Simulation summary

## orthorhombic K2SrCdSb2 [Pmc21]
DFT (r2SCAN) results
remark: without LO-TO splitting
top optical phonon: 153 cm⁻¹

## cubic Ag2SeBr6 [Fm-3m]
DFT (PBE) results
remark: without LO-TO splitting
top optical phonon: 219 cm⁻¹

## tetragonal CuMnF6 [P42nm]
DFT (r2SCAN) results
net moment: 0.25 μB per atom

## orthorhombic ordered Hf0.5Ti0.5O2 [Pmc21]
DFT (r2SCAN) results
volume: 18.4 Å³ per atom

## Pb4Sb2S5Te2 [R-3m]
r2SCAN+rVV10 results
calculated band gap: 0.43 eV

## cubic LiCaAgAl [F-43m], external pressure of 7.5 GPa
PET-OMAD-S (machine-learned potential) results
volume: 17.0 Å³ per atom

## tetragonal Sc2BGe2 [I4/mmm]
revTPSS results
density of states within about 0.2 eV of the Fermi level: 0.566 states/eV per atom

## monoclinic Mg2CdZnO4 [Pm], biaxially strained by +1.6% in the (001) plane
DFT (PBE) results
lattice constant a: 5.476 Å
lattice constant b: 3.414 Å
lattice constant c: 5.797 Å
density: 4.449 g/cm³
mean distance to the nearest neighbour: 2.022 Å
shortest distance from Zn to its first shell of neighbours: 1.995 Å